Calculated properties

Formula  Case  Theory  Remark  Density of states within about 0.2 eV of the Fermi level [states/eV per atom]
B27 titanium monosilicide  (100) surface, 6.5 Å thick film  vdW-DF-C09  doubtful  0.569